Simulation summary

Crystal	Symmetry	Theory	Transverse speed of sound in a polycrystal [km/s]	Elastic Debye temperature [K]
rhombohedral In2AlGaO6	R3	DFT-PBEsol	3.626	547.9
tetragonal Y2TiAlN4	P-42m	PET-MAD-S 1.6 (machine-learned potential)	3.433	472.0
InGaTe5	I-4	PET-OMat-S (machine-learned potential)	1.391	138.0
Sc2In2AlGa3N8	C2/m	PET-MAD-S 1.6 (machine-learned potential)	4.209	638.2
hexagonal LiZn5	P-62m	DFT-PBE	2.315	313.8
Fe2PtNi9	P-3m1	DFT-PBE	3.009	443.3
orthorhombic ZrTiV2Si8	C222	PET-OMAD-S (machine-learned potential)	4.795	658.2
monoclinic In6AlGaTe7S	Cm	MACE-MPA-0 (machine-learned potential)	1.435	147.9
Li6VPO8	Pm	PET-OMat-S (machine-learned potential)	3.985	602.9
orthorhombic Hf2Te2HF3	Fmmm	PET-MAD-S 1.6 (machine-learned potential)	2.446	283.3
orthorhombic SrEuSi3Ge	Imm2	PET-OMat-S (machine-learned potential)	2.557	298.6
orthorhombic Cs2TeBr3Cl3	Fmm2	PET-OMAD-S (machine-learned potential)	1.180	120.9
triclinic SnPbGe2Si20	P1	PET-OMat-S (machine-learned potential)	3.924	462.7
cubic MgZnIn4S8	F-43m	PBEsol+D3(BJ)	2.367	284.6
orthorhombic Y2ScIn2N5	Immm	MACE-MPA-0 (machine-learned potential)	3.974	551.4
CsRb3Ga4S8	C2	PET-OMat-S (machine-learned potential)	1.437	151.8
monoclinic Ba2Mg3HfZrCo2	Pm	PET-OMat-S (machine-learned potential)	1.924	217.5
cubic Li4Br3Cl	Pm-3m	DFT-PBE	2.326	283.0
monoclinic Cu4Cd2Sn2Te7S	Cm	PET-OMAD-S (machine-learned potential)	1.709	187.5
monoclinic Cd4ZnSe3S2	Cm	PET-OMAD-S (machine-learned potential)	1.836	209.1
Mg2Zn3Cd3O8	Pm	MACE-MPA-0+D3(BJ) (machine-learned potential)	2.306	324.6
rhombohedral InGaAl2O6	R3	DFT-PBEsol	4.363	678.0
Sn2SiGeO8	Imm2	DFT-PBEsol	3.984	606.2
monoclinic LaLuY2O6	Pm	SevenNet-l3i5 (machine-learned potential)	2.416	333.3